Simulation summary

[r²SCAN on HSE06 geometries] monoclinic hafnia, vacancy–vacancy complex (Vac_O–Vac_O), charge -3, spin 1/2, on the O site with 4 Hf at a mean 2.20 Å and the O site with 4 Hf at a mean 2.20 Å, about Ci symmetry, nucleus: O with 4 Hf at 2.12 to 2.28 Å, 2.28 Å from the atom with the most spin, mean of 2 alike (remark: in a test radical the isotropic part was over 25% off the all-electron value): ¹⁷O Fermi contact term = -6.06 MHz, ¹⁷O dipolar hyperfine coupling T (A∥ = a_iso + 2T) = -2.08 MHz
[PBEsol on HSE06 geometries] α-quartz SiO2 [P3221], interstitial Ag, charge +2, spin 1/2, about C2 symmetry, nucleus: O with 2 Si at 1.57 to 1.63 Å, 4.16 Å from the atom with the most spin, mean of 2 alike: ¹⁷O Fermi contact term = -0.61 MHz, ¹⁷O dipolar hyperfine coupling T (A∥ = a_iso + 2T) = -3.04 MHz, oxygen-17 quadrupole coupling constant (QCC) = -4.97 MHz, integrated spin magnetization in the atom's Voronoi volume = 0.018 electrons